Task: estimate the PBEsol result for the (11-20) surface of UHg2 [P6/mmm] (5.1 Å film).
Answer: WF 4.05 eV

Task: estimate the TM result for the (010) surface of Pd4BiAs3 [Imm2] (6.0 Å film).
Answer: WF 5.00 eV